Calculated properties

| Crystal | Symmetry | Case | Method | Remark | Result |
|---|---|---|---|---|---|
| Li2PtH4 | #139 | copper-for-platinum substitution, sublattice concentration 1/4 | PET-OMAD-S+D3(BJ) (machine-learned potential) | - | substitution energy 2.1 eV |
| MgCdZn2Te4 | #8 | (010) surface plane, 4.4 Å slab | PBE0@PBE | - | calculated band gap 3.8 eV |
| ordered Mg0.5Zn0.5O | #156 | (11-20) surface plane, 4.9 Å slab | PBE+D3 | - | ionization energy 5.6 eV |
| MnP-type nickel monosilicide | - | germanium-for-silicon substitution, sublattice concentration 1/16 | RPBE | doubtful: it includes the strain energy of another functional's geometry | substitution energy 0.6 eV |
| CuZnSe2 | #160 | (11-20) surface plane, 7.8 Å slab | PBE+D3(BJ) | doubtful: it includes the strain energy of another functional's geometry | surface energy 0.7 J/m2 |
| Al3In3Ga2N8 | Cm | - | PET-OMAD-S (machine-learned potential) | - | energy of mixing from In3GaN4 and Al3GaN4 in the Pm structure 53.79 meV/atom |
| B2 CoFe | Pm-3m | (110) surface, 8.0 Å film | DFT-PBE | doubtful: it includes the strain energy of another functional's geometry | surface energy 2.5 J/m2 |
| ordered Ga0.5Al0.5P | #160 | (11-20) surface plane, 7.8 Å slab | RPBE | doubtful: it includes the strain energy of another functional's geometry | surface energy 0.7 J/m2 |